Calculated properties

LDA run on rhombohedral TiMoS3Se in R3m, #160 finished: computed band gap = 0.0 eV
HSE06+D3 run on monoclinic C26H16O2 in P21/c, #14, P = 0.5 GPa finished: computed band gap = 2.6 eV
LDA run on triclinic C2H8FNOGe in P-1, #2, P = 4.5 GPa finished: computed band gap = 4.2 eV
MN12-SX run on Ba2Ca2Sb2Se in I4/mmm finished: computed band gap = 1.1 eV
r2SCAN+rVV10 run on tetragonal CsKTl2Se4 in I4, #79 finished: computed band gap = 1.5 eV
MS2 run on rhombohedral Lu6TeO12 in R-3, #148 finished: computed band gap = 3.1 eV
vdW-DF-cx run on Mn2RhSe4 in C2/m, spins parallel finished: computed band gap = 0.0 eV
CAM-B3LYP run on Pb2Cd4Se3Te3 in Cm finished: computed band gap = 3.6 eV
BLYP run on tetragonal Cu3AgIn5 in I-4m2, #119 finished: computed band gap = 0.0 eV
HSE06+D3(BJ) run on triclinic C12H16NiO2Se8 in P-1, #2, cell parameters taken from C12H16NiO2S8 finished: computed band gap = 0.9 eV
r2SCAN-L run on cubic LiZrCoSi in F-43m, #216, cell parameters taken from LiZrIrSi finished: computed band gap = 1.1 eV
r2SCAN run on triclinic MgCdCoAs2O8 in P1, #1 finished: computed band gap = 1.4 eV
PBEsol run on tetragonal In2Au4SbP in I4/mmm, #139 finished: computed band gap = 0.0 eV
PBEsol run on tetragonal W4Mo3 in I4/mmm, #139 finished: computed band gap = 0.0 eV
HISS+SOC run on rhombohedral Sr3In2O4Te2 in R-3m, #166 finished: computed band gap = 0.0 eV
HISS run on monoclinic cobalt diselenide (CoSe2) in C2/m, #12, P = 9 GPa finished: computed band gap = 0.0 eV; vs lab value: CoSe2 (phase not stated) at ambient pressure: band gap = 0 eV (a metal, no gap)